r²SCAN gives GeTa2V3 [P63/mmc] a modulus of the vanadium nuclear quadrupole coupling e²Qq/h of 2.67 MHz, a maximum vanadium nuclear quadrupole resonance (NQR) frequency of 0.568 MHz, a principal component of the electric field gradient at the germanium site of -9.10 ×10²¹ V/m², an EFG asymmetry (Ge) of 0.00, a modulus of the germanium nuclear quadrupole coupling e²Qq/h of 43.1 MHz and a maximum germanium nuclear quadrupole resonance (NQR) frequency of 7.19 MHz.
r²SCAN predicts that CuFeMn2N [P4/mmm] has a modulus of the nitrogen nuclear quadrupole coupling e²Qq/h of 0.329 MHz and a maximum nitrogen nuclear quadrupole resonance (NQR) frequency of 0.247 MHz.
r²SCAN+rVV10 predicts that Cs4CuO2 [C2/m] has a modulus of the oxygen nuclear quadrupole coupling e²Qq/h of 3.50 MHz and a maximum oxygen nuclear quadrupole resonance (NQR) frequency of 1.05 MHz.
r²SCAN gives Pd3SrTl2 [P6/mmm] a modulus of the palladium nuclear quadrupole coupling e²Qq/h of 72.1 MHz, a maximum palladium nuclear quadrupole resonance (NQR) frequency of 21.3 MHz, a principal component of the electric field gradient at the thallium site of -31.5 ×10²¹ V/m² and an EFG asymmetry (Tl) of 0.00.
r²SCAN predicts that CoLa6Ru [R-3] has a modulus of the cobalt nuclear quadrupole coupling e²Qq/h of 4.96 MHz, a maximum cobalt nuclear quadrupole resonance (NQR) frequency of 1.06 MHz, a principal component of the electric field gradient at the ruthenium site of 0.42 ×10²¹ V/m², an EFG asymmetry (Ru) of 0.00, a modulus of the ruthenium nuclear quadrupole coupling e²Qq/h of 4.65 MHz and a maximum ruthenium nuclear quadrupole resonance (NQR) frequency of 1.39 MHz.
r²SCAN predicts that FeLaSc2 [P4/mmm] has a modulus of the scandium nuclear quadrupole coupling e²Qq/h of 2.43 MHz, a maximum scandium nuclear quadrupole resonance (NQR) frequency of 0.521 MHz, a principal component of the electric field gradient at the iron site of 2.97 ×10²¹ V/m² and an EFG asymmetry (Fe) of 0.00.
r²SCAN+U predicts that TbCu(SO4)(OH)3 [Pnma] has a modulus of the sulfur nuclear quadrupole coupling e²Qq/h of 1.25 MHz and a maximum sulfur nuclear quadrupole resonance (NQR) frequency of 0.623 MHz.
r²SCAN gives Gd2Mg3Ni2 [Cmmm] a modulus of the nickel nuclear quadrupole coupling e²Qq/h of 21.9 MHz and a maximum nickel nuclear quadrupole resonance (NQR) frequency of 12.0 MHz.